According to vdW-DF3-opt1, Ca2NiN2 [C2/m] (-0.5% uniaxial strain along [010]) has a density of electronic states g(E) within roughly 0.2 eV on either side of the Fermi level of 0.369 states/eV per atom. According to GGA-PBEsol, ZnSiO3 [R3c] has an orientationally averaged effective hole mass (harmonic average) of 1.988 m_e, a Hill-averaged shear modulus G_H of 146.2 GPa, a Hill-averaged Young's modulus of 366.8 GPa, a c11 of 511.5 GPa and a c12 of 190.8 GPa. At the GGA-PBEsol level, Lu3ScSb4 [Pm-3m] (+1.5% uniaxial strain along [111]) shows a uniaxial stress (tension positive) of 0.531 GPa. According to r²SCAN, Au2Cu3NiGa2 [Amm2] (remark: doubtful: two programs disagree under PBEsol) has a D_calc of 11.83 g cm⁻³.